DFT (r2SCAN) predicts that LaRh₆Ge₃Sb in P-6m2 has a Ge quadrupolar coupling constant C_Q (absolute value) of 36.5 MHz, a highest pure quadrupole resonance frequency of germanium of 5.99 MHz, a zz component of the Sb electric-field-gradient tensor in its principal axis system of 2.01 ×10²¹ V/m², an electric field gradient asymmetry η at the antimony nucleus of 0.00, a Sb quadrupolar coupling constant C_Q (absolute value) of 26.4 MHz and a highest pure quadrupole resonance frequency of antimony of 7.92 MHz.